According to r2SCAN meta-GGA, an ultrathin sheet of CdCl₄Mn in C2/m (2 monolayers) has a maximum local spin moment of 4.433 μB.
At the PBE+U level, K2NiO2 in I4/mmm (under -1% of biaxial strain in the (001) plane) shows a maximum local spin moment of 1.397 μB.